## WMoN2 (P3m1), neutral Mo vacancy (site 1 of 2), 32-atom cell
DFT-PBEsol results
density of states within about 0.4 eV of the Fermi energy: 0.351 states/eV per atom

## AlNb2C MAX phase (P63/mmc), neutral C self-interstitial, 32-atom supercell, referenced to the pure elements
SevenNet-l3i5 (machine-learned potential) results
defect formation energy: 1.1 eV

## GaCa2Sb (Amm2)
PET-OMAD-S (machine-learned potential) results
remark: without LO-TO splitting
maximum zone-center phonon frequency (no LO-TO splitting): 189 cm-1

## Pd2CoMn (Pmmm)
MACE-MPA-0 (machine-learned potential) results
K_0: 156 GPa

## TaTiSi4 (F222), neutral Si vacancy (next to 9 Si, 2 Ta and 3 Ti), 36-atom supercell
DFT-PBE results
density of states within about 0.4 eV of the Fermi energy: 0.346 states/eV per atom

## SnPtS2Se2 (Pm), sheet, 1 layer
MACE-MPA-0+D3(BJ) (machine-learned potential) results
energy of cleavage: 0.5 J/m^2

## MoTi (Cmmm)
LDA (VWN) results
density of states within about 0.2 eV of the Fermi energy: 1.214 states/eV per atom
mean Fermi velocity ⟨v_F⟩: 4.423 10⁵ m/s

## D023-ZrGa3 (I4/mmm), (100) surface, 8.0 Å film
DFT-r2SCAN results
workfunction: 4.2 eV

## Bi3Al4Ni8Sb (Cm)
DFT (LDA) results
density of states within about 0.4 eV of the Fermi energy: 0.447 states/eV per atom
energy relative to the composition-weighted average of Ni2AlBi and Ni2AlSb in their Pmn21 forms: 8.309 meV atom⁻¹

## Pd2CoFe(110) surface (Pmmm), 8.8 Å thick
PW91 results
magnetic moment: 1.4 μB per atom

## SnTiSrBaO6 (I-4), In-for-Ti substitution, 1/4 substitution
PW91 results
remark: doubtful: it includes the strain energy of another functional's geometry
ΔE_sub: 7.3 eV

## SnTaS4 (P2/m)
r2SCAN+D3(BJ)-ATM results
density of states within about 0.2 eV of the Fermi energy: 0.398 states/eV per atom

## SnInAu (R-3m)
DFT-r2SCAN results
E_form: -0.2 eV per atom

## Zn4S3Se (Amm2), neutral Se vacancy, 48-atom cell, from the pure elements
PET-OMat-S (machine-learned potential) results
defect formation energy: 3.2 eV

## AlGaNAs(11-20) surface (P3m1), 10.8 Å thick
DFT-r2SCAN results
specific surface energy: 0.0 J/m^2

## Ni2B (dinickel boride) (I4/mcm), P-for-B substitution, 1/8 substitution
WC results
remark: doubtful: it includes the strain energy of another functional's geometry
ΔE_sub: 0.1 eV